Simulation summary

α-cristobalite SiO2(101) with 4.9 single silanols per nm², band of the Si-O stretch of OH bonded to Mg and Si (3 modes per cell) at the reacting site after the step Mg-O-H* + HfCl4 → Mg-O-HfCl3* + HCl (earlier: MgCp2 binds at O-H and loses Cp as CpH, then H2O replaces the grafted group's Cp with OH, releasing CpH), 1.6 nm² cell by GGA-PBEsol (remark: not checked against measurements; the product may have lower forms) → infrared intensity per cell for polarization perpendicular to the surface 190 km/mol
S/Mo(211) with 6.2 S atoms nm⁻² adsorbed on the originally clean surface, removal of one surface atom as Mo(g), in-plane supercell area: 0.97 nm2 by RPBE//r2SCAN+rVV10 (remark: not checked against measurements; an upper bound; r2SCAN+rVV10's magnetism here may be an artefact) → E_removal (easiest site found, any ligands from the surface) 5.86 eV
4H-SiC [P63mc], Al on Si's site next to a vacancy of C, on the hexagonal site of C and the quasi-cubic site of Si, net spin 0 μB at charge +1 and 1 μB at charge 0, in a metastable form at charge +1 by HISS (remark: such barriers missed their lab check, and real ones can be far lower) → non-radiative electron-capture barrier by Marcus theory, starting from charge state +1 0.40 eV, classical hole capture barrier at charge 0 from the configuration coordinate diagram 1.60 eV, Marcus activation energy for hole capture by the defect in charge state 0 1.60 eV
amorphous In-Zn-O with In:Zn = 1:2, O atom (bonded to 1 In and 4 Zn at 1.96 to 2.46 Å), no defects, quench #3 by HSE06 on r2SCAN geometries (remark: such values missed their lab check; a learned potential made the glass) → ¹⁷O quadrupole coupling constant (C_Q) 1.34 MHz
2.7 nm⁻² HCl adsorbed on β-Si₃N₄(0001) with 6.0 nm⁻² OH and 6.0 nm⁻² NH, removal of one surface atom as SiCl4(g), in-plane supercell area: 1.50 nm2 by rev-vdW-DF2//r2SCAN+rVV10 (remark: not checked against measurements; a rebuilt layer, which a real surface needn't reach; an upper bound; the starting surface has a lower form) → E_removal (easiest site found, any ligands from the surface) 4.62 eV
amorphous SiO_x network with stoichiometry x = 1.5 (represented by Si₄₄O₆₆), one Ar atom, at one cell's bottleneck, in a ring of 6 Si and 6 O atoms, centred 1.95 Å from the nearest atom of the undisturbed glass, closest contact Ar to O 2.48 Å by r2SCAN+rVV10 (remark: not checked against measurements; the glass is a bond-switching model) → permeation activation energy EP (maximum along the most favorable pathway through the glass, measured from the free gas) 2.11 eV, diffusion energy barrier ΔE_diff (top of the easiest pathway through the glass, with the lowest-energy site as zero) 2.42 eV, ΔE_ZPE for the barrier to permeation 0.03 eV
Si-Br bond breaking on halogen-etched silicon with H2O as the attacking species (Si(SiH₃)₃-Br cluster, aq.), no added explicit waters, c(etchant) = 1 mol dm⁻³, adduct-free direct pathway by B3LYP-D4/C-PCM (remark: this method missed its lab check; rough, as its top isn't a saddle) → Gibbs free energy rise ΔG (25 °C, between the two barrier-defining points of ωB97M-V) 104.8 kJ mol⁻¹
alpha-quartz germanium dioxide, Al_Ge defect, charge +1, spin 1, about C2 symmetry, nucleus: Ge with 4 O at 1.73 to 1.76 Å, 4.02 Å from the atom with the most spin, mean of 2 alike by PBEsol on HSE06 geometries (remark: the isotropic part lacks core polarization) → isotropic component of the germanium-73 hyperfine tensor 1.15 MHz, b(⁷³Ge) (hyperfine tensor with A∥ = a + 2b) -0.03 MHz
diffusion of the Al self-interstitial along the coincidence interface of IrAl(110) with O-terminated α-quartz SiO2(0001), commensurate 10:6 interface supercell, rotated 0°, SiO₂ strained 1.4%/-0.6% by RPBE (remark: the same calculation in r2SCAN missed its lab check; an idealized interface) → energy of the defect at the boundary minus that of the same defect in bulk IrAl -9.16 eV
am-HfO₂ with a surface F concentration of 6.7 at./nm², Cl atom (bonded to 2 Hf of the surface) of reacted SiCl4 (split into Cl3Si (on O) and Cl (on Hf)), surface concentration Γ = 0.84 nm⁻² by r2SCAN ΔSCF on r2SCAN+rVV10 geometries (remark: not checked against measurements; one small patch, and a learned potential made the glass; the surface is metastable, as it has a lower form; other products may be lower) → Cl 2p3/2 BE shift (reference: Cl attached to Si in SiCl₄ vapor) -2.82 eV, initial-state contribution to the chlorine 2p3/2 chemical shift from chlorine bonded to silicon in SiCl₄ vapour -1.40 eV, core-hole screening part of the Cl 2p3/2 CLS relative to Cl bonded to Si in an isolated SiCl₄ molecule -1.42 eV
baddeleyite (zirconia), Se_O defect, O site surrounded by 3 Zr atoms averaging 2.09 Å away, m_tot(q = +4) = 0 μB, m_tot(q = +3) = 1 μB, q = +4 not in its ground-state configuration by HSE06 + one-dimensional multiphonon theory (remark: it has rearranged away from the named sites; one charge is never the lowest (negative U); the host also self-traps holes; the repulsion is overstated; such values missed their lab check badly, and real capture can be far faster) → direct multiphonon-emission cross section for valence-band hole capture at 300 K, q = +3 1.3e-21 cm², direct multiphonon-emission cross section for valence-band hole capture at 150 K, q = +3 1.8e-23 cm², direct multiphonon-emission cross section for valence-band hole capture at 450 K, q = +3 9.6e-21 cm², hole capture coefficient Cp at 300 K by direct multiphonon capture, initial charge state +3 8.6e-15 cm³/s, activation energy of the hole capture cross section near 300 K for charge state +3 0.14 eV
amorphous Ga2O3, Ga atom (neighbours O at 1.87, 1.87 and 1.87 Å; H at 1.52 Å; nearest metal Ga at 2.94 Å; 1.52 Å from the defect) at an O vacancy holding one H (charge -1; as H on metal; the missing O was bonded to 3 Ga; nearest metals Ga at 1.6 Å, Ga at 1.9 Å, Ga at 2.1 Å, Ga at 3.2 Å and Ga at 3.4 Å) by LAK on r2SCAN geometries (remark: such values missed their lab check; a learned potential made the glass; metals trap two of the electrons) → ⁷¹Ga quadrupole coupling constant (C_Q) -31.7 MHz, EFG tensor asymmetry 0.79